potassium silver oxide KAgO in I4/mmm, tetragonal; AMSET (on r²SCAN's bands); photodiode electron mobility μn 16.6 cm²/Vs; μh (photodiode) 1.0 cm²/Vs
ScTeBr in Pmmn, orthorhombic; AMSET (on r²SCAN's bands); photodiode electron mobility μn 7.3 cm²/Vs; μh (photodiode) 49.4 cm²/Vs
strontium lanthanum beryllium oxide SrLa₂BeO₅ in Pna2₁, orthorhombic; AMSET (on r²SCAN's bands); photodiode electron mobility μn 2.8 cm²/Vs; μh (photodiode) 4.9 cm²/Vs
Ag2MgGeTe4 in I-42m; AMSET (on r²SCAN's bands); photodiode electron mobility μn 1870.1 cm²/Vs; μh (photodiode) 199.6 cm²/Vs